1. R-3m Ti8C5(01-12) on Fm-3m MgO(100): r2SCAN+rVV10 (remark: this method failed a lab check: work of separation) work per unit area to separate the interface into two free surfaces 2.43 J/m^2
2. perovskite Ti<sub>3</sub>AlN, partner: Mg(0001): r2SCAN meta-GGA r2SCAN work of adhesion to Mg(0001) 2.16 J/m^2
3. SnSe<sub>2</sub> (0001)/As<sub>2</sub>S<sub>3</sub> (010) junction: r2SCAN+rVV10 with HSE06 band edges valence-band edge of SnSe<sub>2</sub> above that of As<sub>2</sub>S<sub>3</sub> -0.0795 eV, conduction-band edge of SnSe<sub>2</sub> above that of As<sub>2</sub>S<sub>3</sub> -1.52 eV
4. amorphous BLaO<sub>3</sub>/4H-SiC interface: r2SCAN with hybrid band edges (remark: a learned potential made the glass; this method failed a lab check: barrier for electrons) CBO (barrier for electrons) 1.48 eV
5. Na<sub>3</sub>CuTa<sub>4</sub>O<sub>12</sub> (P4<sub>2</sub>/nmc, #137): HSE06 hybrid DFT theoretical band gap in the presence of spin-orbit coupling 2.07 eV
6. hexagonal MoS₂(0001) on a LaCrO₃(110) substrate: r2SCAN+rVV10 work per unit area to separate the interface into two free surfaces 0.390 J/m^2, shortest interatomic distance across the interface 3.16 angstrom, interfacial dipole shift 0.914 eV
7. junction between Sn<sub>0.125</sub>Ge<sub>0.875</sub> and Si<sub>0.875</sub>Ge<sub>0.0625</sub>Sn<sub>0.0625</sub>, strained to Ge<sub>0.9</sub>Sn<sub>0.1</sub> (110): HSE06 with spin–orbit coupling conduction-band edge of Si0.875Ge0.0625Sn0.0625 above that of Sn0.125Ge0.875 -0.141 eV, valence-band edge of Sn0.125Ge0.875 above that of Si0.875Ge0.0625Sn0.0625 0.511 eV, theoretical bandgap of Sn0.125Ge0.875 0.295 eV, theoretical bandgap of Si<sub>0.875</sub>Ge<sub>0.0625</sub>Sn<sub>0.0625</sub> 0.666 eV
8. Ba/InAs (001) Schottky contact: r2SCAN meta-GGA interface energy -3.28 J/m^2